Q: What does transition-state theory on optB88-vdW//r2SCAN+rVV10 (no better than guessing on published processes) give for the initial uptake of trimethylaluminium with no inhibitor on clean Mo(110) surface versus an a-SiO2 surface with 4.1 OH groups per nm² (precursor at 10 Pa) (remark: r2SCAN+rVV10 missed its lab check on sticking probabilities; first steps on ideal surfaces, not a film's selectivity; one patch of a glass that a learned potential made; the slab has a lower form; this approach missed its lab check on selectivity; uptake on Mo(110) may be too high)?
A: The log10 of the uptake rate ratio of Mo(110) to SiO2 at 150 °C is 0.0, the log10 of the uptake rate ratio of Mo(110) to SiO2 at 250 °C is 0.0 and the log10 of the uptake rate ratio of Mo(110) to SiO2 at 350 °C is 0.0.